SnHf₂S₄Se₂ [P3m1], under 2 GPa pressure by r²SCAN+D3(BJ) -> mean electron effective mass 0.48 m_e
PtAgTlF₆ [P312] by WC -> mean electron effective mass 1.48 m_e